compound, symmetry, system, method, remark, specific surface energy [J/m2]
2H delafossite CuGaO2, -, "(11-20) facet, 7.4 Å film", PBE+U, doubtful: it includes the strain energy of another functional's geometry, 1.0
Pb3Sn2S2Se3, R-3m, "(11-20) surface, 6.4 Å film", SevenNet-0 (machine-learned potential), -, 0.3
InGaSb2, P3m1, "(11-20) surface, 6.7 Å film", DFT (PBE), doubtful: it includes the strain energy of another functional's geometry, 0.3
GaAlAsSb, "R3m, no. 160", "(11-20) facet, 8.3 Å film", MACE-MPA-0 (machine-learned potential), -, 0.5
corundum-type Ti2O3, R-3c, "(0001) surface, 6.9 Å film", SevenNet-0 (machine-learned potential), -, 1.2
L12 ZrIr3, Pm-3m, "(111) surface, 6.9 Å film", PET-OMat-S (machine-learned potential), -, 2.2
TiSi, "P63/mmc, no. 194", "(10-10) facet, 11.8 Å film", DFT (PBE), doubtful: it includes the strain energy of another functional's geometry, 1.4
TiMo, "Cmmm, no. 65", "(010) facet, 14.0 Å film", EAM (force field), -, 1.8
wurtzite InN, P63mc, "(10-10) surface, 9.3 Å film", DFT (PBE), -, 1.2
fergusonite YNbO4, C2/c, "(010) surface, 16.4 Å film", DFT (PBEsol), -, 1.3
Li2PdO2, "Immm, no. 71", "(010) facet, 7.6 Å film", DFT (PBEsol), doubtful: it includes the strain energy of another functional's geometry, 0.7
Sc2AlN3, Cmc21, "(100) surface, 5.3 Å film", PET-OMat-S (machine-learned potential), -, 1.4